Calculated properties

compound	space group	case	functional	remark	result
hydroxylated monoclinic HfO2(001), with 7.6 bridging OH per nm²	-	surface Hf atom (bonded to 6 O, and to Cl of the adsorbate; 1.1 Å below the adsorbate-free surface's top heavy atom) beside intact adsorbed BCl3, coverage 0.95 per nm²	r2SCAN ΔSCF on r2SCAN+rVV10 geometries	its lab check passed, but had no case like this; less sure for a transition metal in a compound	XPS chemical shift of Hf 4f7/2 from the substrate component 0.44 eV; ΔBE_initial(Hf 4f7/2) vs. substrate peak 0.32 eV; final-state contribution to the Hf 4f7/2 core-level shift relative to the substrate peak 0.12 eV
aqueous oxidation of the Si-H bond of SiH(CH3)2-H (a cluster model of hydrogen-rich SiC or SiCO) by HO2⁻	-	3 further explicit waters, etchant at 1 mol/L, one-step oxidation	r2SCAN-D4/SMD//B3LYP-D4	this method missed its lab check	relative Gibbs energy of the pre-reactive complex (25 °C, separated reactants as zero) 18.0 kJ mol⁻¹; free-energy barrier relative to infinitely separated reactants, Si-O forms, H-O forms, Si-H breaks, O-O breaks, H transfer, 25 °C 49.3 kJ mol⁻¹; Gibbs free energy of the product complex relative to the separated reactants at 25 °C -425.5 kJ mol⁻¹
In in place of one Ni atom 5.2 Å below the ferromagnetic Ni(100) surface	-	-	rev-vdW-DF2	-	In height above the topmost atoms of the clean surface -5.13 Å; distance of In from the ideal lattice position 0.07 Å; distance between In and the closest Ni atom 2.53 Å; Bader charge on In 0.50 e; magnetic moment change of the slab -2.2 Bohr magnetons; max. host atom displacement 0.16 Å
bare (110) face of RuAl	-	C atom (bonded to H and 2 C, and to Ru of the surface; one of 4 alike) of intact adsorbed (benzene)(1,3-cyclohexadiene)ruthenium, coverage 1.00 per nm²	r2SCAN ΔSCF on r2SCAN+rVV10 geometries	not checked against measurements; partly dissociated, with a bond stretched by over 18%; at best metastable, as a reacted form is lower	core-level C 1s binding-energy shift (relative to C bonded to H, 2 C and Ru in gaseous Ru(C6H6)(chd), a weighted mean over 8 such atoms, after adding the adsorbate-free surface's work function) -1.19 eV; initial-state part of the C 1s shift (relative to C bonded to H, 2 C and Ru in gaseous Ru(C6H6)(chd), a weighted mean over 8 such atoms, after adding the adsorbate-free surface's work function) 1.13 eV; final-state (screening) part of the C 1s shift (relative to C bonded to H, 2 C and Ru in gaseous Ru(C6H6)(chd), a weighted mean over 8 such atoms, after adding the adsorbate-free surface's work function) -2.32 eV
α-Al2O3	#167	magnesium dopant on an aluminum site (MgAl), net spin 1 μB at charge 0 and 0 μB at charge -1	DD-r2SCAN	such values missed their lab check	Eem^vert (e⁻ capture, initial q = 0) 6.69 eV; vertical photoionization energy for hole emission from charge state 0 3.46 eV
amorphous 2:1:3 indium-gallium-zinc oxide	-	Zn atom (bonded to 4 O; 3.80 Å from the defect) at interstitial H (charge -1; as a hydroxyl; nearest metals Zn at 2.2 Å, In at 2.4 Å, In at 2.6 Å, Zn at 2.7 Å and Zn at 2.8 Å)	r2SCAN meta-GGA	such values missed their lab check; a learned potential made the glass; it may ionize in a larger cell; metals trap two of the electrons, and in HSE06 such forms are almost never as stable as charge +1	⁶⁷Zn quadrupole coupling C_Q (eQV_zz/h) 22.6 MHz; EFG asymmetry parameter η 0.27
β-Ga2O3	#12	oxygen–titanium complex (O_i–Ti_Ga), charge 0, spin 1/2, on the Ga site with 6 O at a mean 2.00 Å, about C1 symmetry, nucleus: O with 1 Ti at 1.93 Å, 1 O at 1.97 Å and 1 Ga at 2.01 Å, part of the defect and with the most spin	HSE06 hybrid DFT	this charge is never the stable one	a_iso(¹⁷O) -35.3 MHz; axial component of the ¹⁷O hyperfine tensor, (A∥ − A_iso)/2 -103 MHz; nuclear quadrupole coupling constant of ¹⁷O -7.80 MHz; EFG asymmetry parameter η 0.51; site spin magnetisation (Voronoi-cell integration) 0.614 electrons; s-orbital spin population in the atom's PAW sphere 0.009 electrons
wurtzite-structure CdSe (P6₃mc) with an In concentration of 1.1×10²¹ cm⁻³, i.e. 6.25% of the Cd replaced	-	periodic array of neutral dopants, at the undoped r2SCAN+rVV10 lattice, no spin-orbit coupling	TASK on r2SCAN geometries	the same calculation in HSE06 missed its lab check	Moss–Burstein shift from rigid-band filling of the pure host to the same electron concentration 1.403 eV; optical effective mass m*_opt from rigidly filling the undoped host's conduction band with as many electrons 0.474 m0; unscreened plasmon energy of the undoped host at matched electron density in the rigid-band approximation (RBA) 1.79 eV
clean (111) surface of copper	-	F atom (bonded to S; F-S 1.69 Å; one of 2 alike) of intact adsorbed SF4, coverage 1.14 per nm²	r2SCAN on r2SCAN+rVV10 geometries	-	ground-state Bader charge of F -0.66 e; Bader charge on core-ionised F, counting the hole's positive charge -0.01 e; adsorbate Bader electron gain in the core-hole state (overstates charge transfer) 0.60; max–min spread in initial-state F 1s chemical shifts among like atoms 0.07 eV
clean (10-10) facet of GaN	-	ordered monolayer of the phosphonic acid C7H9O3P (R-PO(OH)2 → RPO3H* + H*, R = benzyl, H* on a surface anion), 3.04 molecules per nm², 1 per cell	BEEF-vdW on rev-vdW-DF2 geometries	not checked against measurements; protons moved, so the layer isn't quite the equation's product	energy of reaction per attached molecule starting from the unfunctionalised substrate and the gas (negative if downhill) -5.12 eV
the reaction HfCp(NH)* + H* → Hf(NH)* + CpH* on Hf/N-terminated HfN(100)	-	-	RPBE//rev-vdW-DF2	the saddle is only one stage's, and another may be higher; DFT didn't follow the whole path	activation energy Ea (reference: reactants adsorbed separately) 2.35 eV
adsorbed ClF3 on an unsupported WS2 monolayer	-	coverage 0.72 per nm², intact	RPBE-D3//r2SCAN+rVV10	not checked against measurements	adsorption energy (negative if bound) -0.34 eV